First-principles data

## m-HfO2, F on the O site adjacent to C on the O site (FO–CO), charge -1, on the O site with 4 Hf at 2.14 to 2.25 Å and the O site with 3 Hf at 2.04 to 2.14 Å, atom: Hf with 5 O at 2.06 to 2.26 Å, 1 C at 2.11 Å and 1 F at 2.34 Å, 2.1 Å from the defect
HSE06 ΔSCF on r2SCAN geometries results
remark: such values missed their lab check, which had only other elements; the frozen core may make Hf's shifts 10 to 20% too large
ΔEB(Hf 4f) relative to the perfect crystal: -1.08 eV